DFT results

Crystal & Symmetry & Theory & Bulk elastic modulus [GPa] \\
\hline
Ga$_{5}$Co$_{6}$V & Cmmm & r²SCAN & 185 \\
CsFeF3 & C2/c & r2SCAN+U & 57 \\
SnLaSr & P6$_{3}$/mmc & r²SCAN & 40 \\
C$_{22}$H$_{18}$CuN$_{2}$O$_{18}$Yb$_{2}$ & P-1 & r2SCAN+rVV10 & 21 \\
Au$_{8}$Ni$_{4}$Ca & I4/mmm & r²SCAN & 117 \\
Zn$_{5}$Ag$_{4}$Rh & P4/mmm & r²SCAN & 117 \\
Sr$_{2}$Ba$_{2}$P$_{2}$O & I4/mmm & r2SCAN+rVV10 & 52 \\
In$_{4}$Pd$_{5}$Ba$_{2}$ & Fmmm & r²SCAN & 70 \\
ErBi2O4Br & P4/mmm & r²SCAN & 77 \\
PdRhCa$_{2}$N & P4/mmm & r²SCAN & 87 \\
Al$_{3}$Ir$_{2}$Mn & P4/mmm & r²SCAN & 169 \\
Sn$_{7}$Cu$_{2}$Sr$_{6}$ & C2/m & r²SCAN & 42 \\